Computed values

Within DFT (r2SCAN), CaScCu2Si2 (P-3m1) (remark: metallic, and in good metals electrons carry most of the heat) is found to have a B/G of 1.55, a longitudinal sound velocity v_L of 6.07 km/s, a speed of sound (transverse waves) of 3.58 km/s, a Debye-averaged speed of sound of 3.97 km/s, a Debye temperature T_D of 454 K and a κ_L,min of 1.1 W/m-K.
C2H9N5O7 (P-1, no. 2) was studied in r2SCAN+rVV10, where its B/G equals 2.73, its longitudinal sound velocity v_L equals 4.74 km/s, its speed of sound (transverse waves) equals 2.35 km/s, its Debye-averaged speed of sound equals 2.64 km/s, its Debye temperature T_D equals 391 K and its κ_L,min equals 1.3 W/m-K.